Computed values

1. SrIrCu2 (space group R3m), 193Ir Mössbauer spectrum: r²SCAN δ(Ir) relative to metallic Ir 1.05 mm/s
2. Fe4NiPd15 (space group P4/mmm): r²SCAN maximum ρλ over the transport axes 15.5 ×10⁻¹⁶ Ω m², charge-current spin polarization Pj 68 %